Within r2SCAN+U, monoclinic Ni₃Y₈CaF₃₂ in C2/m is found to have an atomic volume of 13.5 Å3/atom.
Within the study of doping limits (r2SCAN+rVV10, against HSE06's band edges), monoclinic Ga₂Sr₃As₄ in C2/c is found to have an n-type doping limit below the conduction band minimum of 0.07 eV and a p-type doping limit relative to the valence band maximum of -0.56 eV.
Within the study of doping limits (r2SCAN, against HSE06's band edges), Al6Ge5 in R-3c is found to have an n-type doping limit below the conduction band minimum of 0.10 eV and a p-type doping limit relative to the valence band maximum of -0.27 eV.
monoclinic SnPd₂Sr₂ in C2/c was studied in r2SCAN+rVV10, where its B_0 equals 59 GPa.
Within HSE06, monoclinic RuIn₈Cd₇Cs₈F₄₈ in Cm is found to have a calculated E_g of 2.48 eV.
Within RPBE, an orthorhombic Pt₅Ba₂Ge₃(100) slab in Ibam is found to have a non-dissociative O₂ adsorption energy with the RPBE functional of -2.42 eV.
Sr2P2Se6 in P21/c was studied in HSE06, where its calculated E_g equals 3.18 eV.
Within r2SCAN, orthorhombic perovskite ScTbO₃ is found to have a ρ_calc of 6.79 g/cc and a decomposition energy ΔE_d (compound minus competing phases) of 4 meV/atom.
monoclinic SbSe₂ in C2/m was studied in optB86b-vdW, where its formation enthalpy equals -0.21 eV per atom.
Within r2SCAN+rVV10, a neutral selenium vacancy in tetragonal Ga₂TeSe₂ in I4₁md is found to have a vacancy-induced Δμ_tot of 0.00 Bohr magnetons.
Within RPBE, a rhombohedral CoFe₆Ge(0001) slab in R-3m (remark: on (0001), next to Fe) is found to have a RPBE energy of N₂ fragments coadsorbed on neighboring sites of 0.42 eV.
Within r2SCAN, interstitial Li in MgRu2O6 in P42/mnm is found to have a change in cell volume induced by one extra lithium atom of 2.2 Å^3 and a Δμ_tot of the cell upon incorporation of a single Li atom of 0.00 Bohr magnetons.
a murdochite-type MnNi₆O₈(100) slab (on: cation, u: Mn 4) was studied in r2SCAN+U with 4 eV on Mn, where its energy of adsorption of NH₃ at a metal or metalloid ion site equals -0.96 eV.
Within r2SCAN, orthorhombic Lu₂Ba₂O₅ in Pbam is found to have a magnetization M of 0.00 μ_B/atom.
trigonal PbSb₂O₆ in P-31m was studied in r2SCAN, where its magnetization M equals 0.00 μ_B/atom.
Mn5Fe in C2/m was studied in r2SCAN, where its ρ_calc equals 6.82 g/cc, its decomposition energy ΔE_d (compound minus competing phases) equals 24 meV/atom, its cohesive energy (E_coh) equals 3.44 eV per atom and its density of states at the Fermi level equals 0.65 per eV per atom.
tetragonal AlBe₁₅Si₁₆As₃₂ in I-4 was studied in r2SCAN, where its B_0 equals 83 GPa.
Within r2SCAN+rVV10, a tetragonal Al₅Cu(203) slab in P4/mmm is found to have a vacuum work function of 4.21 eV.
an orthorhombic NiY₃(010) slab in Pnma was studied in r2SCAN (remark: on (010), nearest to Ni and Y), where its r2SCAN E_act for H₂O_ads dissociation equals 0.05 eV, its r2SCAN dissociative adsorption energy of H₂O (adjacent fragments) equals -3.27 eV and its transition-state (TS) energy for H₂O splitting at the r2SCAN level equals -0.954 eV.
Zr3InC in Cmcm was studied in r2SCAN, where its ρ_calc equals 6.94 g/cc, its decomposition energy ΔE_d (compound minus competing phases) equals -11 meV/atom, its cohesive energy (E_coh) equals 6.10 eV per atom and its density of states at the Fermi level equals 0.61 per eV per atom.
Within r2SCAN+U, monoclinic Ca₃Ni₃As₄O₁₆ in P2₁/c is found to have a modulus of rigidity (G) of 35 GPa and a Young's modulus of 89 GPa.
monoclinic W₂ZrO₈ in C2/c was studied in HSE06 with spin-orbit coupling where it matters, at 300 K, where its conduction-band DOS effective mass from HSE06 equals 1.62 m_0.
Within r2SCAN (on a learned potential's structures, which DFT didn't relax again where its forces were small, with any size correction from that potential's own relaxations), monoclinic TiMgHo₂O₆ in P2₁/c is found to have an interstitial H migration barrier along the lowest-energy path of 0.541 eV.
monoclinic W₂YTlO₈ in C2/c was studied in r2SCAN, where its calculated E_g equals 3.47 eV.
Within the study of adsorption in HSE06 (starting from r2SCAN's structures), a trigonal Ho₃P₂Se(10-12) slab in P-3m1 is found to have a H adsorption energy (HSE06) of 0.25 eV.
Within r2SCAN, orthorhombic PbCsPS₄ in Pnma is found to have a magnetization M of 0.00 μ_B/atom.
Within r2SCAN, tetragonal SnAlAgSe₄ in I-4 is found to have a lowest antisite pair formation energy of 0.25 eV.
hexagonal Ti₂Si in P-62m was studied in HSE06, where its calculated E_g equals 0.00 eV.
Within r2SCAN+U+rVV10, the (101) surface of CuV(PO4)2 in P-1 is found to have a γ_surf of 1.03 J m⁻².
rhombohedral AlZnAsSe in R3m was studied in r2SCAN+rVV10, where its ρ_calc equals 4.54 g/cc, its decomposition energy ΔE_d (compound minus competing phases) equals 0 meV/atom and its cohesive energy (E_coh) equals 3.51 eV per atom.
Within r2SCAN, tetragonal Al₃PtCa in I4mm is found to have an atomic volume of 19.6 Å3/atom.
Within r2SCAN, trigonal Ca₂SrO₃ in P-3m1 is found to have a formation enthalpy of -3.12 eV per atom.